Calculated properties

Experiment gives unstrained WO3 (P21/c) a band gap of 2.7 eV. According to GW (G₀W₀@r2SCAN), monoclinic WO₃ (P2₁/c) (shear strain of +3% between the [010] and [001] directions) has a calculated band gap E_g of 2.67 eV.

According to HSE06, tetragonal MgHg₂Pb₂Se₅ (I4̄m2) has a calculated band gap E_g of 1.29 eV.

According to v2-sregTM, monoclinic WAlO₄ (C2/m) (-1.2% (001) biaxial strain) has a calculated band gap E_g of 1.24 eV.

At the evGW@r2SCAN level, Sr3Sb2O8 (R-3m) (remark: doubtful: the differences between the cells may be largely numerical noise or rounding) shows a calculated band gap E_g of 5.68 eV.

At the vdW-DF-C09 level, rhombohedral In₃Ga₄Sb₃As₄ (R3m) shows a calculated band gap E_g of 0.00 eV.

At the optB86b-vdW level, triclinic C₈H₆O₄S₂W (P1̄) (under 1 GPa) shows a calculated band gap E_g of 1.80 eV.

At the HSE06 level, trigonal Ba₃SrTa₂O₉ (P3̄m1) shows a calculated band gap E_g of 5.01 eV.

As measured, unstrained AgGaP2Se6 (β, trigonal) has a band gap of 1.91 eV. At the mBJ level, trigonal AgGaP₂Se₆ (P3̄1c) (+1% (0001) biaxial strain) shows a calculated band gap E_g of 1.28 eV.

At the HSE12 level, CoPtMn2 (I-4m2) shows a calculated band gap E_g of 0.00 eV.

At the PBEsol level, Ca3SnF2 (Cmcm) (at 2 GPa) shows a calculated band gap E_g of 1.04 eV.

According to PBEsol+DMFT, tetragonal Na₂NiH₄ (I4/mmm) has a calculated band gap E_g of 0.00 eV.

At the optPBE-vdW level, orthorhombic IrRhNiAg (Cmm2) shows a calculated band gap E_g of 0.00 eV.

According to HSE06, Mn2S3 (R-3c) (at 6 GPa) has a calculated band gap E_g of 0.00 eV.

According to rVV10, triclinic C₂₂H₁₈Cl₂N₂Pd (P1̄) (under 6 GPa) has a calculated band gap E_g of 2.23 eV.

At the r2SCAN+SOC level, cubic Sc₃GeN (Pm3̄m) (under 3 GPa) shows a calculated band gap E_g of 0.00 eV.

According to vdW-DF3-opt2, cubic ordered KTa₀.₇₅Nb₀.₂₅O₃ (Im3̄m) has a calculated band gap E_g of 1.99 eV.